Computed values

| Crystal | Space group | Case | lab value | Functional | Remark | Result |
|---|---|---|---|---|---|---|
| cubic Cu6O8Sn | Fm-3m, #225 | neutral interstitial Cu (Cu_i), 30 atoms per supercell | - | PBEsol | - | density of states within about 0.4 eV of the Fermi energy 0.483 states/eV per atom |
| rhombohedral FeGe2Y | R-3m, #166 | (11-20) slab, film thickness 6.0 Å | - | r²SCAN | not the ground state; doubtful | E_vac − EF 3.88 eV |
| KRhTe2 | P-3m1 | (10-10) surface, 17.7 Å film | - | r²SCAN | - | specific surface energy 0.41 J m⁻² |
| orthorhombic Si3Ti2V | Amm2, #38 | (010) slab, film thickness 5.6 Å | - | PBEsol | - | density of states within about 0.2 eV of the Fermi energy 0.780 states/eV per atom |
| monoclinic AuMnO3 | P2_1/m, #11 | (100) slab, film thickness 13.3 Å | - | HSE06 | not the ground state; doubtful: it includes the strain energy of another functional's geometry | specific surface energy 1.78 J m⁻² |
| rhombohedral LAO | - | W substituting for Al (WAl), 1/8 substitution | undoped LaAlO3 (perovskite, R-3c): band gap = 5.6 eV | MS-PBEl | - | computed largest gap near EF 2.983 eV; computed HOMO-LUMO energy gap ΔEHL 1.153 eV |
| Ca6VS4O4 | I4/mmm | - | - | r²SCAN | doubtful: it includes the strain energy of another functional's geometry | mixing energy relative to Ca6VO8 and Ca6VS8 in the Fm-3m structure 242.2 meV atom⁻¹ |
| tetragonal Al5CoCu3 | I-4m2, #119 | (100) slab, film thickness 8.0 Å | - | HSE06 | doubtful | E_vac − EF 4.15 eV |